{"formula": "HfGeS", "sg": "P4/nmm", "xc": "DFT (r2SCAN)", "B0 [GPa]": 133}
{"formula": "MoMnO3F3", "sg": "P1", "xc": "r²SCAN+U", "B0 [GPa]": 33}
{"formula": "Al7NiVTi", "sg": "I4/mmm", "xc": "DFT (r2SCAN)", "B0 [GPa]": 128}
{"formula": "Cr2V3B12", "sg": "R-3m", "xc": "DFT (r2SCAN)", "B0 [GPa]": 260}
{"formula": "PdHgCl6", "sg": "R-3", "xc": "r²SCAN+rVV10", "B0 [GPa]": 39}
{"formula": "Tl2AgI3", "sg": "R-3", "xc": "r²SCAN+rVV10", "B0 [GPa]": 22}
{"formula": "Be2Ni4VTi", "sg": "P4/mmm", "xc": "DFT (r2SCAN)", "B0 [GPa]": 187}
{"formula": "Ir2HgLiTe4", "sg": "P-3m1", "xc": "DFT (r2SCAN)", "B0 [GPa]": 41}
{"formula": "L12 Al3Li", "xc": "DFT (r2SCAN)", "B0 [GPa]": 70}
{"formula": "Nb2Ti5B12", "sg": "Immm", "xc": "DFT (r2SCAN)", "B0 [GPa]": 264}
{"formula": "MgTaO4H", "sg": "Pm", "xc": "DFT (r2SCAN)", "B0 [GPa]": 132}
{"formula": "Hg2O", "sg": "C2/c", "xc": "r²SCAN+rVV10", "B0 [GPa]": 48}